formula  space group  system  method  remark  result
TiTa2W3  P2/m  +2.4% biaxial strain in the (100) plane, other dimensions held  DFT-r2SCAN  -  density of states within about 0.2 eV of the Fermi level 0.931 states/eV per atom; energy relative to the unstrained cell 29.92 meV/atom; mean in-plane stress, positive in tension 11.56 GPa
beryllium silicon nitride (BeSiN2)  P-6m2  -  DFT-PBEsol  -  density of states within about 0.2 eV of the Fermi level 0.116 states/eV per atom
LuAl3O6  R3  +2.25% biaxial strain in the (11-20) plane, other dimensions held  SevenNet-l3i5 (machine-learned potential)  -  energy relative to the unstrained cell 12.54 meV/atom; mean in-plane stress, positive in tension 8.734 GPa
GeSnO3  Amm2  at 2.5 GPa  DFT-PBE  -  volume 13.5 Å³ per atom
fluorite-type platinum dialuminide  Fm-3m  on the lattice of PtGa2  DFT-r2SCAN  -  lowest optical phonon at the zone centre (negative if imaginary) 230.8 cm⁻¹
Mg4S2SeTe  P3m1  -  SCAN  doubtful: it includes the strain energy of another functional's geometry  formation energy -1.41 eV per atom
Ru2PdNiSi8  P2/m  -  DFT-PBEsol  -  volume 14.6 Å³ per atom
FeCoB2  Pmc21  -  vdW-DF-cx  -  density of states within about 0.2 eV of the Fermi level 0.584 states/eV per atom; spin polarisation near the Fermi level -61.29 %; largest spin moment on one atom 1.094 μB
TaMo  R-3m  -  DFT-PBE  doubtful: it includes the strain energy of another functional's geometry  formation energy 0.25 eV per atom
Nb2Zr2TiN5  R-3m  -  rev-vdW-DF2  doubtful: it includes the strain energy of another functional's geometry  formation energy -1.59 eV per atom
ordered InSe0.5S0.5  P-6m2  -  vdW-DF-C09  -  volume 27.8 Å³ per atom
IrWO5  Amm2  -0.8% biaxial strain in the (001) plane  DFT (LDA)  -  computed band gap 0.00 eV
CoCuGeSi  Pm  -0.8% uniaxial strain along [010]  DFT-PBE  -  volume 13.5 Å³ per atom
MnCo2  P-3m1  at 7.5 GPa  MEAM (force field)  without LO-TO splitting  highest zone-center phonon 258 cm⁻¹
Ba2ZrSnO6  P4/mmm  -  DFT (LDA)  -  electron effective mass 0.40 electron masses
TiSiC2  P63mc  -  SevenNet-0 (machine-learned potential)  -  volume 11.6 Å³ per atom